{"compound": "Ni8N", "space_group": "Fm-3m", "system": "(111) surface, 8.2 Å film", "method": "HSE06 hybrid DFT", "maximum spin magnetic moment on a single atom [μB]": 0.994}
{"compound": "Sc3Ga", "system": "(10-10) film, about 11 Å thick", "method": "r2SCAN meta-GGA", "density of states N(E) averaged over approximately EF ± 0.2 eV [states/eV per atom]": 1.417}
{"compound": "tetragonal scheelite bismuth vanadium tetraoxide", "space_group": "I41/a", "system": "silver-for-bismuth substitution (Ag_Bi), site fraction 1/4", "method": "r2SCAN meta-GGA", "substitutional energy [eV]": 5.04}
{"compound": "Hf8C3N2", "space_group": "C2/m", "system": "neutral carbon-site vacancy (VC) (site 2 of 2), 26-atom supercell", "method": "DFT (PBEsol)", "density of states N(E) averaged over approximately EF ± 0.4 eV [states/eV per atom]": 0.513}
{"compound": "ordered In0.5Ga0.5N", "space_group": "Cm", "system": "zinc-for-indium substitution (ZnIn) (site 2 of 4), site fraction 1/8", "method": "r2SCAN meta-GGA", "substitutional energy [eV]": 1.29}
{"compound": "Cu2NiZnTe4", "space_group": "I-42m", "system": "phosphorus-for-tellurium substitution (PTe), site fraction 1/16", "method": "MS0", "remark": "doubtful: it includes the strain energy of another functional's geometry", "substitutional energy [eV]": 0.87}
{"compound": "ordered Sc0.5Ga0.125Al0.375N", "space_group": "Cm", "system": "magnesium-for-scandium substitution (MgSc) (site 4 of 4), site fraction 1/8", "method": "r2SCAN meta-GGA", "unit cell dimension a [Å]": 11.28, "b lattice parameter [Å]": 3.349, "lattice parameter c [Å]": 11.33, "average nearest-neighbor distance at the 4-coordinate dopant site [Å]": 2.078, "relative change in mean atomic volume [%]": -1.007}
{"compound": "Ta3AlC", "space_group": "Cmcm", "system": "hafnium-for-tantalum substitution (HfTa) (15-fold site), 5.56% Hf substitution", "method": "DFT (PBEsol)", "density of states N(E) averaged over approximately EF ± 0.4 eV [states/eV per atom]": 0.400}